Compound  Space group  System  Method  Remark  Result  experiment
Mn6FeZnN2  P4/mmm  -  r2SCAN meta-GGA  -  shear modulus 85 GPa; Young's modulus 207 GPa  -
rhombohedral Sr₂PbAs₂O₈ (0001) surface  R-3m  -  r2SCAN meta-GGA  -  surface energy 0.67 J/m2  -
Zr3TiN4  R-3m  (01-18) surface  RPBE  -  adsorption energy of H by RPBE -0.07 eV; adsorption energy of OH by RPBE -1.312 eV; adsorption energy of H less that of OH by RPBE 1.25 eV  -
Y3GaTe2  C2/m  elements: metals  r2SCAN meta-GGA  -  energy of the cheapest swap of two unlike atoms 0.34 eV  -
Cu24Al5  I-43m  -  r2SCAN meta-GGA  -  shear modulus 33 GPa; Young's modulus 91 GPa  -
rhombohedral SnAs₃ (20-25) surface  R-3m  -  r²SCAN+rVV10  -  work function 4.63 eV  -
Ba8CoNb6O24  P-3m1  double counting: following, kelvin: 600  r²SCAN+DMFT at 600 K, paramagnetic  -  paramagnet's gap by DMFT 2.5 eV; paramagnet's largest lasting local moment along one axis by DMFT 2.86 μB; largest instantaneous local moment along one axis by DMFT 2.89 μB  -
vysotskite (PdS)  -  interstitial zinc atom (Znᵢ)  a hydrogen-like model (on r²SCAN's band mass)  a hydrogen-like estimate  defect's donor level, below the conduction-band bottom 0.02 eV; defect's deepest level, from the nearer band edge 0.07 eV  -
Zr5CrSb2  I4/mcm  (100) surface  the study of adsorption in HSE06 (starting from r²SCAN's structures)  -  adsorption energy of H by HSE06 -1.19 eV  -
orthorhombic AlIr₂  Pnma  -  r2SCAN meta-GGA  -  density 16.45 g/cm³; energy above competing phases 121 meV/atom; cohesive energy 6.52 eV/atom; states at Fermi level 0.59 per eV per atom  -
triclinic Ga₅Sc₃O₁₂  P-1  -  r2SCAN meta-GGA  -  bulk modulus 165 GPa  -
orthorhombic SnTl₃Cs  Cmcm  -  r2SCAN meta-GGA  -  volume 36.3 Å³/atom  -
triclinic Cr₈Mg₃CuF₄₈  P-1  -  r²SCAN+U+rVV10  -  volume 11.7 Å³/atom  -
pyrite IrO₂  -  -  r²SCAN+rVV10  -  density 12.88 g/cm³; energy above competing phases 63 meV/atom; cohesive energy 5.36 eV/atom; states at Fermi level 0.52 per eV per atom  IrO2 (tetragonal, P42/mnm): density = 11.72 g/cm³, cohesive energy = 4.6736 eV per atom (0 K)
Zr4TaAl3  I4/mcm  (210) surface  r2SCAN meta-GGA  -  work function 4.03 eV  -
monoclinic IrMgGd₂O₆  P2₁/c  -  r2SCAN meta-GGA  -  formation energy -2.76 eV/atom  -
Pb7CdTi8O24  P4mm  -  B3LYP  -  volume 14.2 Å³/atom  -
CrB-type AlZr (010) surface  Cmcm  -  learned potential, on a structure that it relaxed and DFT didn't  -  adsorption energy of CO by a learned potential, on a structure that it relaxed and DFT didn't -2.14 eV  -
monoclinic GaCuOS  P2₁/c  interstitial magnesium atom (Mgᵢ)  a hydrogen-like model (on r²SCAN's band mass)  a hydrogen-like estimate  defect's donor level, below the conduction-band bottom 0.03 eV; defect's deepest level, from the nearer band edge 0.12 eV  -
monoclinic Ag₂P₃ (111) surface  C2/m  -  r2SCAN meta-GGA  -  surface energy 0.64 J/m2  -
tetragonal ordered Mg₀.₂₅Cd₀.₅Zn₀.₂₅Te  I-4  -  r²SCAN+rVV10  -  formation energy -0.64 eV/atom  -
tetragonal Zr₄ScN₅  I4/m  -  r2SCAN meta-GGA  -  density 6.69 g/cm³; energy above competing phases 5 meV/atom; cohesive energy 7.08 eV/atom; states at Fermi level 0.29 per eV per atom  -
tetragonal CuHfGe  I4/mmm  -  r2SCAN meta-GGA  -  elongation of the equilibrium shape 1.06; flatness of the equilibrium shape 1; mean surface energy of the equilibrium shape 1.591 J/m²; formation energy of a 5 nm particle -0.334 eV per atom; sphericity of the equilibrium shape 0.88  -
Mg4Hg  I4/m  (231) surface  r2SCAN meta-GGA  -  work function 3.82 eV  -